Simulation summary

| Crystal | Symmetry | Theory | Energy of antiparallel relative to parallel spins in the random phase approximation [meV per magnetic atom] |
|---|---|---|---|
| O'3-NaNiO2 | C2/m | the RPA on the spins' coupling (on r2SCAN+U's orbitals) | -6 |
| tetragonal chromous fluoride | P4$_2$/mnm | the RPA on the spins' coupling (on r2SCAN+U's orbitals) | -8 |